compound, symmetry, system, theory, remark, mean Si–As distance over 4 neighbors of the defect Si atom in a 64-site cell with one k-point [Å]
zinc-blende GaAs, "F-43m, no. 216", "defect pair of an As-on-Ga antisite defect and a Si atom occupying a Ga lattice site, defect charge +1, Cs point symmetry", PBEsol at r2SCAN's lattice, the cell may be too small, 2.380